formula & theory & interface energy [J/m²] \\
\hline
In2AsP(110) covered by Ni2Si & r2SCAN & 1.30 \\
Y3Ge5 on AlGaAs2(001) & r2SCAN & -0.149 \\
BAs(110) covered by Y & r2SCAN & -2.73 \\
Ir on AlAs(110) & r2SCAN & 0.645 \\
CdSe(000-1) covered by NbSi2 & r2SCAN & 1.52 \\
InAs(001) covered by Ho & r2SCAN & -3.45 \\
CdSe(10-10) covered by ScSi & r2SCAN & -1.42 \\